At the DFT (r2SCAN) level, cotunnite-type magnesium hydride shows a principal component of the electric field gradient at the magnesium site of 0.31 ×10²¹ V/m², a (V_xx − V_yy)/V_zz at the Mg site of 0.67, a magnitude of C_Q(Mg) of 1.48 MHz and a highest Mg NQR frequency of 0.412 MHz. At the DFT (r2SCAN) level, IrPd2Zn8 [Immm, orthorhombic] shows a principal component of the electric field gradient at the palladium site of 5.36 ×10²¹ V/m², a (V_xx − V_yy)/V_zz at the Pd site of 0.04, a magnitude of C_Q(Pd) of 85.5 MHz and a highest Pd NQR frequency of 25.6 MHz. At the DFT (r2SCAN) level, ScHf2Zn9 [R-3m] shows a principal component of the electric field gradient at the scandium site of -0.57 ×10²¹ V/m², a (V_xx − V_yy)/V_zz at the Sc site of 0.00, a magnitude of C_Q(Sc) of 3.02 MHz, a highest Sc NQR frequency of 0.646 MHz, a principal component of the electric field gradient at the hafnium site of 8.51 ×10²¹ V/m² and a (V_xx − V_yy)/V_zz at the Hf site of 0.00. According to DFT (r2SCAN), ordered Cu2Sn0.5Ge0.5 [Cmcm, orthorhombic] has a principal component of the electric field gradient at the tin site of -14.8 ×10²¹ V/m², a (V_xx − V_yy)/V_zz at the Sn site of 0.12, a principal component of the electric field gradient at the germanium site of 4.06 ×10²¹ V/m², a (V_xx − V_yy)/V_zz at the Ge site of 0.34, a magnitude of C_Q(Ge) of 19.3 MHz and a highest Ge NQR frequency of 3.18 MHz.